Calculated properties

We ran PET-MAD-S 1.6 (machine-learned potential) on K₂CsCl₃ (Immm) and found that its formation energy per atom is -2.24 eV/atom. We ran r2SCAN on Fe13In3 (Amm2) and found that its formation energy per atom is 0.10 eV/atom. When La4In3 (R-3) is calculated with r2SCAN+SOC (remark: doubtful: it includes the strain energy of another functional's geometry), the formation energy per atom is -0.56 eV/atom. We ran r2SCAN+rVV10 on Sn₃Br₂I₄ (P3̄m1) and found that its formation energy per atom is -0.86 eV/atom. We ran r2SCAN on Hg3TeSe2 (Cmc21) and found that its formation energy per atom is -0.22 eV/atom. We ran OFR2 on V₂Ta₂PbO₁₁ (R3̄m) and found that its formation energy per atom is -2.53 eV/atom. When Ni₁₄YLa₃ (R3m) is calculated with r2SCAN+rVV10 (remark: doubtful: it includes the strain energy of another functional's geometry), the formation energy per atom is -0.27 eV/atom. When Al₃Cu₂NiHfSc₂ (Amm2) is calculated with HSE06 (remark: doubtful: it includes the strain energy of another functional's geometry), the formation energy per atom is -0.55 eV/atom. When HfTaNb4B8 (C2/m) is calculated with r2SCAN, the formation energy per atom is -0.88 eV/atom. When GaBi₃O₆ (P2₁/c) is calculated with PBEsol, the formation energy per atom is -1.35 eV/atom. When Al₂VNb (P4/mmm) is calculated with HSE06, the formation energy per atom is -0.35 eV/atom. When Na4CdHgSn2Se8 (P-42m) is calculated with r2SCAN, the formation energy per atom is -0.80 eV/atom. We ran optB88-vdW on OsNaOCl₄ (C2/m) (remark: doubtful: it includes the strain energy of another functional's geometry) and found that its formation energy per atom is -1.26 eV/atom. When AgPdV₂S₄ (P3̄m1) is calculated with PBEsol, the formation energy per atom is -0.81 eV/atom. We ran SevenNet-0 (machine-learned potential) on PdCr₃ (Pm3̄n) and found that its formation energy per atom is 0.14 eV/atom. When ordered AgGe₀.₅Si₀.₅S₂ (Pmn2₁) is calculated with LDA (remark: doubtful: it includes the strain energy of another functional's geometry), the formation energy per atom is -0.39 eV/atom.